DFT results

* CdZn$_3$Hg$_2$S$_5$Se (Cm), (001) plane strained biaxially by +1.2%: r2SCANh+SOC calculated bandgap energy 1.41 eV